{"compound": "V_Ga decorated with H near the a-SiO₂/a-InGaZnO₄ interface", "system": "2.6 Å from interface 1 on the amorphous InGaZnO₄ side", "method": "TASK", "remark": "one site in one model; one charge is only metastable; the glass itself may hold the carrier; includes a wider rearrangement of the stack; the same calculation in HSE06 missed its lab check", "trap energy ET − EV for the +3/+2 transition, with respect to the a-InGaZnO₄ valence band [eV]": -0.09, "trap energy ET − EV for the +2/+1 transition, with respect to the a-InGaZnO₄ valence band [eV]": -0.20}
{"compound": "H_i point defect near the interface of a-Al₂O₃ on a-InGaZnO₄", "system": "within amorphous InGaZnO₄, 4.5 Å off interface 1, attached to 1 O in charge state q = +1, to 1 Ga in charge state q = -1", "method": "r2SCAN", "remark": "one site in one model; one charge is only metastable; the H stays a proton, with its electrons on the stack's own atoms; its depth differs with its charge; the same calculation in HSE06 missed its lab check", "trap energy ET − EV for the +1/0 transition, with respect to the a-InGaZnO₄ valence band [eV]": 4.45}